First-principles data

formula; symmetry; method; result
tetragonal Mg3ZrRh4; P4/mmm, tetragonal; r²SCAN; "mean Bader atomic volume of magnesium 5.2 Å^3; mean Bader atomic volume of zirconium 12.7 Å^3; mean Bader atomic volume of rhodium 23.8 Å^3"
monoclinic Ba2AsN2; C2/m, monoclinic; r2SCAN+rVV10; "mean Bader atomic volume of barium 28.7 Å^3; mean Bader atomic volume of arsenic 45.6 Å^3; mean Bader atomic volume of nitrogen 16.4 Å^3"
cubic PdCr2S4; Fd-3m, cubic; r²SCAN; "mean Bader atomic volume of palladium 19.6 Å^3; mean Bader atomic volume of chromium 9.5 Å^3; mean Bader atomic volume of sulfur 21.3 Å^3"
tetragonal HfCoBC; P4/nmm, tetragonal; r²SCAN; "mean Bader atomic volume of hafnium 11.2 Å^3; mean Bader atomic volume of cobalt 10.7 Å^3; mean Bader atomic volume of boron 6.3 Å^3; mean Bader atomic volume of carbon 13.0 Å^3"
CrRu5Ga4; P4/mmm; r²SCAN; "mean Bader atomic volume of chromium 9.6 Å^3; mean Bader atomic volume of ruthenium 16.2 Å^3; mean Bader atomic volume of gallium 10.8 Å^3"
BaLaTi2O6; P4/mmm; r2SCAN+U; "mean Bader atomic volume of barium 20.8 Å^3; mean Bader atomic volume of lanthanum 17.7 Å^3; mean Bader atomic volume of titanium 7.0 Å^3; mean Bader atomic volume of oxygen 12.1 Å^3"
orthorhombic Cs2MnSiO4; Cmc21, orthorhombic; r2SCAN+U; "mean Bader atomic volume of cesium 34.2 Å^3; mean Bader atomic volume of manganese 12.4 Å^3; mean Bader atomic volume of silicon 2.9 Å^3; mean Bader atomic volume of oxygen 17.6 Å^3"
MgCo2B2; Fddd; r²SCAN; "mean Bader atomic volume of magnesium 5.8 Å^3; mean Bader atomic volume of cobalt 13.3 Å^3; mean Bader atomic volume of boron 10.7 Å^3"